Computed values

[HSE06 on r²SCAN geometries] a-InGaZnO (In:Ga:Zn = 1:1:2), Zn atom (bonded to 4 O; 3.91 Å from the defect) at an O vacancy holding one H (charge +1; as H on metal; the missing O was bonded to 1 In, 1 Ga and 2 Zn; nearest metals Zn at 1.6 Å, In at 2.0 Å, Ga at 2.5 Å, Zn at 3.1 Å and Zn at 3.3 Å) (remark: such values missed their lab check; a learned potential made the glass; includes a lasting rearrangement of the glass): C_Q(⁶⁷Zn) = -12.9 MHz
[r2SCAN] amorphous Ga-Zn-O with Ga:Zn = 1:5, Zn atom (bonded to 4 O; 3.42 Å from the defect) at an O vacancy (charge 0; the missing O was bonded to 4 Zn; nearest metals Zn at 1.5 Å, Zn at 1.7 Å, Zn at 2.0 Å, Zn at 2.1 Å and Zn at 2.8 Å) (remark: such values missed their lab check; a learned potential made the glass): C_Q(⁶⁷Zn) = -22.7 MHz, electric field gradient asymmetry parameter = 0.73
[LAK on r²SCAN geometries] amorphous In-Zn-O with In:Zn = 1:5, Zn atom (bonded to 4 O; 2.82 Å from the defect) at interstitial H (charge -1; as a hydroxyl; nearest metals Zn at 2.4 Å, Zn at 2.4 Å, Zn at 2.6 Å, Zn at 2.8 Å and Zn at 2.9 Å) (remark: such values missed their lab check; a learned potential made the glass; it may ionize in a larger cell; metals trap two of the electrons, and in HSE06 such forms are almost never as stable as charge +1; includes a lasting rearrangement of the glass): C_Q(⁶⁷Zn) = 10.6 MHz
[r2SCAN] amorphous In-Ga-Zn oxide (In:Ga:Zn = 1:4:1), Zn atom (bonded to 4 O at 1.92 to 2.28 Å), defect-free, quenched sample 1 (remark: such values missed their lab check; a learned potential made the glass): C_Q(⁶⁷Zn) = 33.5 MHz, electric field gradient asymmetry parameter = 0.43